Simulation summary

## Zr3Si (space group P42/n), (110) surface
DFT-r2SCAN results
surface energy per unit area: 1.83 J/m²